DFT results

Within GGA-PBEsol, Ti_i in titanium trialuminide [I4/mmm, No. 139] (Strukturbericht D0_22) (remark: the same calculation in r2SCAN missed its lab check on diffusion in compounds; its lowest form is Ti on Al's site plus Al interstitial) is found to have a migration barrier along the c axis relative to the lowest metastable state on the path of 1.83 eV and a saddle-point energy relative to the unreconstructed defect, along c of 0.86 eV.

Within LAK on r2SCAN geometries, an O atom (neighbours Zn at 1.95 Å (which has 4 O), Ga at 1.96 Å (5 O), Zn at 2.05 Å (5 O), In at 2.13 Å (5 O); 2.54 Å from the defect) at interstitial H (charge -1; as H on metal; nearest metals Zn at 1.7 Å, In at 1.8 Å, Ga at 2.9 Å, Zn at 3.0 Å and In at 3.2 Å) in amorphous InGaZnO4 (remark: such values missed their lab check; a learned potential made the glass; usually not the lowest form at this charge; includes a lasting rearrangement of the glass) is found to have a ¹⁷O C_Q of 1.89 MHz and an electric field gradient asymmetry parameter of 0.50.

Within HSE06//r2SCAN+rVV10, the removal of one surface atom as SiH4(g) on initially bare Si(100), with buckled dimers (p(2×2)), after adsorbing 10.2 H per nm² (1.18 nm² cell) (remark: not checked against measurements; a rebuilt layer, which a real surface needn't reach; an upper bound) is found to have a removal energy at the easiest site found, with any ligands taken from the surface of 3.58 eV.

Within ωB97M-V//ωB97X-D3(BJ), gaseous CF2BrCF2Br (name: 1,2-dibromotetrafluoroethane) (remark: not checked against measurements) is found to have an adiabatic electron affinity of 1.22 eV and a VDE (anion) of 3.06 eV.

Within scalar-relativistic r2SCAN, an isolated pair of neutral K and Sb atoms (lowest electronic state found, classical scattering by the repulsive part of the potential, by centre-of-mass energy) (remark: not checked against measurements) is found to have a σ_MT(E = 100 eV) of 4.78 Å², a σ_MT(E = 300 eV) of 2.81 Å², a σ_MT(E = 1000 eV) of 1.42 Å² and a σ_MT(E = 3000 eV) of 0.699 Å².

Bis(ethylcyclopentadienyl)ruthenium adsorbed on a full inhibitor layer of (dimethylamino)trimethylsilane (bound by SiMe3(NMe2) + H* → SiC3H9* + C2H7N; 2.5 per nm²), less one molecule per cell, on OH-terminated α-cristobalite SiO2(101) (single silanols, 4.9 OH/nm²) (1.63 nm² supercell) was studied in transition-state theory on optB88-vdW//r2SCAN+rVV10 (remark: not checked against measurements; with estimated vibrations), where its Arrhenius activation energy of molecular desorption at 250 °C equals 1.00 eV, its common logarithm of k_des in s⁻¹ for the molecularly adsorbed species leaving intact at 150 °C equals 6.3, its common logarithm of k_des in s⁻¹ for the molecularly adsorbed species leaving intact at 250 °C equals 8.6 and its common logarithm of k_des in s⁻¹ for the molecularly adsorbed species leaving intact at 350 °C equals 10.1.

An In atom (bonded to 6 O; 3.85 Å from the defect) at interstitial H (charge -1; as H on metal; nearest metals In at 1.9 Å, In at 1.9 Å, In at 2.5 Å, In at 2.8 Å and Zn at 3.3 Å) in amorphous In-Ga-Zn-O (In:Ga:Zn = 5:1:3) was studied in r²SCAN (remark: such values missed their lab check, which had only other elements; a learned potential made the glass; usually not the lowest form at this charge), where its QCC C_Q for In-115 equals -164 MHz and its electric field gradient asymmetry parameter equals 0.84.

Within HSE06 on r2SCAN geometries, a Zn atom (bonded to 4 O at 1.93 to 2.04 Å) (the lower in coupling of 2 such) in amorphous Ga-Zn-O with Ga:Zn = 1:5 (quenched structure 2, no defects) (remark: such values missed their lab check; a learned potential made the glass) is found to have a ⁶⁷Zn quadrupole coupling C_Q (eQV_zz/h) of 9.8 MHz.

gaseous MoSCl3⁻ (triplet, anion of: trichlorosulfidomolybdenum) was studied in ωB97X-D3(BJ), where its Hirshfeld partial charge on molybdenum equals 0.42 e, its Hirshfeld partial charge on sulfur equals -0.42 e, its q_Hirshfeld per Cl atom equals -0.33 e, its Hirshfeld spin population on the Mo atom equals 1.59, its Hirshfeld spin population on the S atom equals 0.09 and its unpaired spin population on each chlorine from Hirshfeld analysis equals 0.11.

the gas-phase dissociative electron attachment e⁻ + nBu → nPr + CH2⁻ (parent molecule: butyl radical) was studied in PBE0-D3(BJ)//ωB97X-D3(BJ) (remark: not checked against measurements), where its thermochemical threshold E_th(0 K) equals 3.61 eV.

Within PBEsol on rescaled r2SCAN geometries, a free-standing 1.39 nm thick (110) film of Cu [Fm-3m] (11 atomic layers, 300 K, current along [001]) (remark: not checked against measurements) is found to have a G_ball/W of 17.6 G₀/nm, a ballistic electrical conductance divided by cross-section area of 0.983 ×10¹⁵ S/m², a per-area ballistic conductance ratio (G/A)/(G/A)_bulk of 0.879 and a bulk-normalized conductivity (CRTA, same τ as bulk) of 0.791.

the gas-phase dissociative ionization e⁻ + Hacnac → acnac + H⁺ + 2 e⁻ (parent molecule: 4-methylamino-3-penten-2-one, acnac: the neutral radical of the 4-methylamino-3-penten-2-onato ligand) was studied in B2GP-PLYP-D3(BJ)//ωB97X-D3(BJ) (remark: this method's mean absolute error is over its lab check's limit), where its thermochemical threshold E_th(0 K) equals 17.70 eV.

Ca (single atom) / free-standing pristine 1L 1H-NbS2 (transition state for permeation through the layer) was studied in rev-vdW-DF2, where its E_def(sheet) equals 5.45 eV.

The reaction Ru(tmm)(CO)3 → C7H5O3Ru* + H* (by C-H scission, and then H2O leaves to the gas; Ru(tmm)(CO)3 = tricarbonyl(trimethylenemethane)ruthenium) at a full inhibitor layer of acetylacetone (enol) (bound by Hacac + OH* → C5H7O2* + H2O; 2.8 per nm²), less one molecule per cell, on wurtzite-type CoO(0001) surface with a bridging OH coverage of 5.7 nm⁻² (model of the native oxide of Co) (supercell area 1.40 nm², p_gas = 10 Pa) was studied in transition-state theory on optB88-vdW//r2SCAN+rVV10 (remark: not checked against measurements; an unconfirmed saddle; other bonds change too; this method nearly closes the oxide's gap; with estimated vibrations), where its log10 of the net turnover frequency in s⁻¹ at 150 °C, neglecting competing reactions equals -2.7, its log10 of the net turnover frequency in s⁻¹ at 250 °C, neglecting competing reactions equals -1.6 and its log10 of the net turnover frequency in s⁻¹ at 350 °C, neglecting competing reactions equals -1.0.

Ru(CH2CHCHCH)(CO)3* → Ru(CO)3* + CH2CHCHCH* on Ru(0001) was studied in rev-vdW-DF2 (remark: the barrier may be far too high, as the path may not begin at the reactant's lowest pose), where its Ru-C bond length in the transition state (breaking bond) equals 2.83 angstrom, its ν_imag of the transition state (magnitude, slab frozen) equals 31 cm⁻¹, its net Bader charge of the adsorbate at the transition state equals -0.78 e and its E_ZPE(TS) − E_ZPE(IS) equals 0.03 eV.

polar orthorhombic (Pca21) HfO2 with Zr on 75% of the cation sites, with the dopants filling adjacent cation planes in turn, normal to the polar phase's b axis (stress-free, Zr24Hf8O64 cell, uniform polarization reversal with oxygen crossing the cation planes, through Pbcm) was studied in HSE06 on r2SCAN+rVV10 geometries, where its calculated band-gap energy (at the transition state) equals 5.56 eV.

Within B2GP-PLYP-D3(BJ)//ωB97X-D3(BJ), the gas-phase ion-pair formation e⁻ + SbO2Cl → SbO2⁺ + Cl⁻ + e⁻ (remark: not checked against measurements; a ground state's spin is unsure) is found to have a thermochemical threshold E_th(0 K) of 9.34 eV.

Within DD-PBE0, N on O's site in amorphous In-Ga oxide (In:Ga = 1:2) (at an O site originally bonded to Ga at 1.86 Å, Ga at 1.87 Å, Ga at 2.06 Å, Fermi level at the conduction band minimum, against ½N2 and ½O2) (remark: a learned potential made the glass; not checked against measurements, and a related check on crystals missed; one site in one model) is found to have a formation energy in charge state +1 of 6.35 eV and a formation energy in charge state -1 of 3.29 eV.

An O atom (bonded to 2 In and 2 Zn at 2.05 to 2.23 Å) in amorphous In-Ga-Zn-O (In:Ga:Zn = 2:1:1) (quenched structure 1, no defects) was studied in HSE06 on r2SCAN geometries (remark: such values missed their lab check; a learned potential made the glass), where its ¹⁷O C_Q equals -2.52 MHz.

Within HSE06 on r2SCAN+rVV10 geometries, a free-standing (0001) film of 5 cation layers cut from α (corundum, R-3c) Al2O3 (indexed on a 4.8 × 4.8 × 13.0 Å cell, bare) (remark: not checked against measurements) is found to have a surface formation energy (mean of both faces) of 1.74 J/m2, an energy relative to the bulk α (corundum, R-3c) phase of 425.3 meV per cation and an absolute vacuum-level difference between the two surfaces of 0.01 eV.

An O atom (neighbours Ga at 1.82 Å (which has 3 O), Zn at 1.92 Å (4 O), Zn at 2.04 Å (5 O); 2.93 Å from the defect) at an O vacancy (charge +1; the missing O was bonded to 2 Ga and 2 Zn; nearest metals Zn at 1.7 Å, Ga at 1.8 Å, Ga at 2.2 Å, Zn at 2.9 Å and Ga at 3.6 Å) in amorphous Ga-Zn-O with Ga:Zn = 1:2 was studied in HSE06 on r2SCAN geometries (remark: not checked against measurements; a learned potential made the glass; this form is never the stable one in HSE06), where its contact hyperfine parameter for O-17 equals -36.6 MHz, its smallest-magnitude principal component of the oxygen-17 hyperfine interaction equals -22.6 MHz, its ¹⁷O hyperfine principal value (intermediate in magnitude) equals -22.8 MHz and its principal ¹⁷O hyperfine coupling constant of largest magnitude equals -64.4 MHz.

Within B3LYP-D4/C-PCM, the aqueous cleavage of the Si-C bond of Si(OSiH3)3-CH3 (a cluster model of a low-k organosilicate) by two HF (3 further explicit waters, etchant at 1 mol/L, its parts already together, associative path) (remark: this method missed its lab check) is found to have a Gibbs free energy increase at 25 °C between the two points that define the ωB97M-V barrier of 199.3 kJ mol⁻¹.

the gas-phase ion-pair formation e⁻ + Pd(allyl)(OH) → Pd(OH)⁻ + allyl⁺ + e⁻ was studied in ωB97M-V//ωB97X-D3(BJ) (remark: not checked against measurements), where its thermochemical threshold E_th(0 K) equals 9.33 eV.

gaseous Hf(MeCp)(NMe2)2 (name: bis(dimethylamido)(methylcyclopentadienyl)hafnium) was studied in PBE0-D3(BJ)//ωB97X-D3(BJ) (remark: not checked against measurements; more diffuse functions might bind the anion more), where its adiabatic electron affinity equals 0.03 eV and its VDE (anion) equals 0.10 eV.

Within RPBE//rev-vdW-DF2, CH3I adspecies on the Si-terminated (011) surface of PtSi (cell axes b < a < c) (remark: the same calculation in rev-vdW-DF2 missed its lab check) is found to have a chemisorption or physisorption energy (negative if bound) of 0.02 eV and a formation energy referenced to gas-phase CH4, HI and H2 of 0.75 eV.

An O atom (bonded to 3 In and 1 Zn at 2.15 to 2.22 Å) in amorphous In-Zn-O with In:Zn = 1:1 (quenched structure 4, no defects) was studied in r²SCAN (remark: such values missed their lab check; a learned potential made the glass), where its ¹⁷O C_Q equals 1.64 MHz and its electric field gradient asymmetry parameter equals 0.39.

Within r²SCAN, the O_i-C_N associate in beta-trisilicon tetranitride [P63/m, No. 176] (charge +2, C1 symmetry, atom: the defect's C, with 1 O, 1 N and 1 Si as neighbours) is found to have an on-site force constant along the stiffest axis (all other atoms fixed) of 48.5 eV/Å², an on-site IFC (intermediate axis, other atoms fixed) of 33.0 eV/Å² and a self-force constant along the softest principal axis with the rest of the lattice frozen of 8.37 eV/Å².

Within rev-vdW-DF2, the loss of one H atom from adsorbed CH2 to the Ni(111) surface, leaving CH* and H* is found to have a C-H bond length in the transition state (breaking bond) of 1.67 angstrom, a ν_imag of the transition state (magnitude, slab frozen) of 733 cm⁻¹, a net Bader charge of the adsorbate at the transition state of -0.40 e and an E_ZPE(TS) − E_ZPE(IS) of -0.08 eV.

Within r2SCAN+rVV10, one Cl2 molecule in Si4O5N2 with an amorphous structure (most favorable site in one cell, center to nearest glass atom 3.03 Å before insertion, shortest contact after insertion 2.96 Å for Cl–O, no thermal motion) (remark: a learned potential made the glass; for the intact gas, which may also react with the glass) is found to have an overall charge on the molecule by Bader partitioning of 0.00 e, a bond length of the molecule of 1.982 angstrom, a largest single-atom displacement of the glass network of 0.09 angstrom and a host strain energy of 0.04 eV.

Pd_Si in zinc-blende GeSi [F-43m, No. 216] (ordered alloy, total magnetic moment 1 μB for q = +1 and 0 μB for q = 0) was studied in HISS (remark: the same atoms are lower as another defect; the spin is unsure; a lower electronic state was found; the carrier changes its orbital on the way; from an extrapolated curve; such barriers missed their lab check, and real ones can be far lower), where its classical hole trapping barrier from configuration-coordinate potential energy curves, defect charge 0 before capture equals 0.08 eV.

Within r²SCAN, the fcc Cu(111)/CsCl-type NiAl(110) interface (sequence from the lowest layer up, 20:9 near-coincidence of surface cells, strains within 2%, 14° rotation between one crystal's close-packed rows and the next's) (remark: this method missed its lab check; an idealized interface) is found to have a W_a for NiAl over Cu of 2.78 J/m2.

L21 AlCu2Ti (geometry optimized at the r²SCAN level) was studied in r2SCAN + Boltzmann transport with a constant mean free path (remark: this method missed its lab check), where its normal Hall coefficient at 295 K (low field, negative for n-type conduction) equals -1.97 ×10⁻¹⁰ m³/C.